Computed values

Within CCSD(T) with measured sublimation enthalpies, the reaction MoHCp(CO)3(g) + 1/12 (CH3)3CNH2(g) → Mo(s) + 5/3 CH2CHCCH(g) + 1/12 CH3CN(g) + 3/2 CO2(g) is found to have a ΔH(298 K) of reaction of 2.58 eV.

the reaction RuCp2(g) + 10 (CH3)2NNH2(g) → Ru(s) + 10 CH3NCH2(g) + 10 HCN(g) + 15 H2(g) was studied in CCSD(T) with measured sublimation enthalpies, where its ΔH(298 K) of reaction equals 11.03 eV.